{"formula": "bare W(110) surface", "case": "dicarbonyl(methylcyclopentadienyl)(nitrosyl)molybdenum adsorbed on a full inhibitor layer of butanethiol (bound by BuSH → C4H9S* + ½ H2; 6.1 per nm²), less one molecule per cell,, in-plane cell area 1.48 nm²", "xc": "transition-state theory on rev-vdW-DF2//r2SCAN+rVV10", "remark": "not checked against measurements; it binds more strongly between the inhibitors; the reference layer relaxed to a lower form; with estimated vibrations", "log10(k_des/s⁻¹) for molecular desorption at 150 °C": 12.6}
{"formula": "amorphous HfO2 surface with 6.7 F atoms per nm²", "case": "reaction F* + Hf(MeCp)2Me(OMe) → Me* + Hf(MeCp)2F(OMe) (Hf(MeCp)2Me(OMe) = methoxo(methyl)bis(methylcyclopentadienyl)hafnium), 1.19 nm² supercell, gas pressure 10 Pa", "xc": "transition-state theory on r2SCAN+rVV10", "remark": "this method missed its lab check on sticking probabilities; a lower path may exist; one patch of a glass that a learned potential made; the slab has a lower form; with estimated vibrations", "log10 of the prefactor of the reaction from the adsorbed state in s⁻¹ at 250 °C": 14.2, "log10 of the rate constant from the adsorbed state in s⁻¹ at 250 °C": -1.3}
{"formula": "hydroxylated wurtzite ZnO(0001), with 5.6 bridging OH per nm²", "case": "reaction [C6H5N]H* + Hf(NMe2)4 → [C6H5N]Hf(NMe2)3* + HNMe2 (Hf(NMe2)4 = tetrakis(dimethylamido)hafnium) at a full inhibitor layer of aniline (bound by aniline + OH* → C6H6N* + H2O; 4.9 per nm²), 1.44 nm² cell", "xc": "rev-vdW-DF2//r2SCAN+rVV10", "remark": "not checked against measurements; from a constrained structure, not a true saddle; the polar slab has an unscreened field", "TS energy relative to separated reactants [eV]": 7.11, "activation barrier from the adsorbed state [eV]": 7.70}
{"formula": "amorphous SiO2 with 4.1 OH per 100 Å² of surface", "case": "tris(tert-butoxy)(hydroxy)silane adsorbed on a full inhibitor layer of (dimethylamino)trimethylsilane (bound by SiMe3(NMe2) + H* → SiC3H9* + C2H7N; 2.8 per nm²), in-plane cell area 1.45 nm²", "xc": "transition-state theory on rev-vdW-DF2//r2SCAN+rVV10", "remark": "not checked against measurements; one patch of a glass that a learned potential made; the slab has a lower form; with estimated vibrations", "log10(k_des/s⁻¹) for molecular desorption at 150 °C": 12.9}